First-principles data

crystal & space group & system & functional & surface energy [J/m2] \\
\hline
Mn2FePt5 & P4/mmm & (112) surface & r²SCAN & 1.80 \\